Computed values

copper (Fm-3m), Bi diffusion via vacancies, replacing copper, with a copper-site vacancy as its partner by r²SCAN → Bader charge of Bi (at the transition state) 0.19 e, magnetic moment of Bi (at the transition state) 0 μB, relaxation volume (at the transition state) 13.3 Å³, shortest Bi-Cu distance (at the transition state) 2.60 Å
hydroxylated wurtzite ZnO(0001) (5.6 bridging OH/nm²), surface Zn atom (bonded to H and 3 O; 1.2 Å below the adsorbate-free surface's top heavy atom) beside reacted trisilylamine (split into H8NSi3 (on O and Zn) and H (on Zn)), adsorbed at a surface density of 0.92 × 10¹⁴ per cm² by PBEsol ΔSCF on r2SCAN+rVV10 geometries (remark: its lab check passed, but had no case like this; the slab has an unscreened polarization field; the slab's own field lowers the top's lines by roughly 0.2 eV against the substrate's; its calibration, in a metal, may not carry over; other products may be lower) → core-level Zn 2p3/2 binding energy (from the vacuum level of the adsorbate-free surface, calibrated to one measured line) 1024.09 eV
tantalum (Im-3m), substitutional Sb dopant by PBEsol on r2SCAN geometries (remark: not checked against measurements) → solution energy (against bulk Sb) -0.21 eV
V-doped 2H-WSe₂ (P63/mmc) with 4.17% of W sites substituted (6.7×10²⁰ cm⁻³), layered bulk, neutral dopants in a periodic supercell, undoped r2SCAN+rVV10 lattice parameters, without SOC by r2SCAN on r2SCAN+rVV10 geometries (remark: the same calculation in HSE06 missed its lab check; the sampled k-points may miss some valleys) → optical effective mass (undoped host with as many holes in jellium) 0.860 m_e, unscreened plasma energy (undoped host with as many holes in jellium) 1.04 eV
CuAu-I ordered InGaAs2 (P-4m2), Si on In's site next to a vacancy of In, In and Ga in alternate (001) planes (the real alloy is mostly random), charge -2, Cs symmetry, local vibrational mode: the highest of 3 by HSE06 at r2SCAN's lattice → harmonic wavenumber (64-site cell, one k-point) 380 cm-1
polar orthorhombic (Pca21) HfO₂ with Sn on 6.25% of the cation sites, Hf₃₀Sn₂O₆₄ SQS (one configuration), (001) film strained biaxially by 0%, collective polarization reversal, anions crossing the cation planes, Pbcm-mediated by GGA-PBEsol (remark: not checked against measurements) → switching barrier 170.3 meV per formula unit, energy of the reversed state relative to the start, with the dopants left in place 0.2 meV per formula unit, spontaneous polarization (half the charge switched along c) 69.2 μC/cm²
WO(CH₃O)F₃ + CH₃OH → WO(CH₃O)₂F₂ + HF (gas-phase protonolysis) by transition-state theory with Eckart tunneling on CCSD(T)//ωB97X-D3(BJ) (remark: the same calculation in ωB97M-V missed its lab check on rates; overstated, as the saddle lies below the reactants; its basis overbinds saddles with such heavy atoms, so the barrier is probably too low) → log10 of the rate constant in cm³ molecule⁻¹ s⁻¹ (100 °C, high-pressure limit) -13.6, log10 of the rate constant in cm³ molecule⁻¹ s⁻¹ (200 °C, high-pressure limit) -13.9, log10 of the rate constant in cm³ molecule⁻¹ s⁻¹ (300 °C, high-pressure limit) -14.1, log10 of the rate constant in cm³ molecule⁻¹ s⁻¹ (400 °C, high-pressure limit) -14.2
Mo_2 on hydroxylated monoclinic HfO₂(-111), terminal OH density 2.3 nm⁻², bridging OH density 2.3 nm⁻², minimum-energy configuration found, non-reacted with the surface by GGA-PBEsol (remark: the same calculation in r2SCAN+rVV10 missed its lab check; the intact adatom is only metastable; a cluster changed between flat and heaped in this method) → binding energy per atom against isolated adatoms (positive if bound) 1.50 eV, energy to detach one atom as an isolated adatom 2.99 eV
amorphous ternary oxide containing gallium and zinc in a mole ratio of 5 to 1, Ga atom (bonded to 5 O; to 6 O without the defect; 3.77 Å from the defect) at interstitial H (charge +1; as a hydroxyl; nearest metals Ga at 2.3 Å, Ga at 2.3 Å, Ga at 2.5 Å, Ga at 3.3 Å and Ga at 3.3 Å) by LAK on r2SCAN geometries (remark: such values missed their lab check; a learned potential made the glass) → quadrupole coupling C_Q of ⁷¹Ga -14.7 MHz
clean (100) surface of tungsten, one impact of a neutral 25 eV He atom, normal incidence, impact line 1.45 Å from a top W atom and 1.35 Å from another W atom 1.5 Å below the top, slab at 0 K by r2SCAN+rVV10 on r2SCAN geometries (remark: not checked against measurements; a longer run might end differently; one trajectory, not a mean) → lasting energy change (of the relaxed slab holding the He and whatever left it, at rest, over the untouched slab and the free projectile) 6.02 eV
atomic O adsorbed on Mo(321) precovered with 10.8 F per nm², 1.11 nm² cell by rev-vdW-DF2 → shortest bond from adsorbate O to surface Mo 1.99 Å
p(2×2) asymmetric-dimer phase of clean Si₀.₅Ge₀.₅(100), O atom (bonded to 2 Si of the surface) of adsorbed atomic O, adsorbed at a surface density of 0.82 × 10¹⁴ per cm² by r2SCAN on r2SCAN+rVV10 geometries (remark: one random arrangement of the alloy; a bond of the surface opens) → Bader charge of O (ground state) -1.64 e, Bader charge of O (with the core hole, counting its charge) -0.99 e, adsorbate's gain of Bader electrons with the core hole (which overstates the charge transfer) 0.35
amorphous ternary oxide containing indium and zinc in a mole ratio of 2 to 1, Zn atom (bonded to 4 O; 3.62 Å from the defect) at interstitial H (charge +1; as a hydroxyl; nearest metals In at 2.6 Å, In at 2.7 Å, In at 3.0 Å, In at 3.1 Å and In at 3.1 Å) by LAK on r2SCAN geometries (remark: such values missed their lab check; a learned potential made the glass; includes a lasting rearrangement of the glass) → quadrupole coupling C_Q of ⁶⁷Zn 34.6 MHz
α-cristobalite SiO2(101) with 4.9 single silanols per nm², band of the Mo-O stretch of O bonded to Mo and Si (mixed with the Si-O stretch of O bonded to Mo and Si; one mode per cell) at the reacting site before the step O-MoCl4* + AlMe3 → O-MoMeCl3* + AlMe2Cl (earlier: MoCl5 binds at O-H and loses Cl as HCl), 1.6 nm² cell by GGA-PBEsol → mean length of the stretching bonds 1.792 Å
rutile germanium dioxide (P4₂/mnm), Zn at the Ge position, charge -1, spin 1/2, about D2h symmetry, nucleus: Ge with 6 O at 1.87 to 1.91 Å, 5.74 Å from the atom with the most spin, mean of 2 alike by DD-PBE0 on HSE06 geometries (remark: the isotropic part lacks core polarization) → isotropic ⁷³Ge hyperfine coupling a 1.04 MHz, axial ⁷³Ge hyperfine coupling b (A∥ = a + 2b) -0.01 MHz
hydroxylated α-Al2O3(0001), with 15.3 bridging OH per nm², O atom (in C3H7AlO; bonded to C and Al) of the adsorbed product of the step O-H* + O-AlMe(OiPr)* → (O)2Al(OiPr)* + CH4 (earlier: AlMe2(OiPr) monomer binds at O-H and loses Me as CH4), coverage 0.73 per nm² by HSE06 ΔSCF on r2SCAN+rVV10 geometries (remark: its lab check passed, but had no case like this; the product may have lower forms) → core-level O 1s binding-energy shift (relative to the substrate's own line) 0.58 eV